Computed values

DFT-LDA run on ZrAuAl₂ (P4/mmm, tetragonal) finished: density of states within about 0.2 eV of the Fermi energy = 0.388 states/eV per atom, average v_F = 6.165 10⁵ m/s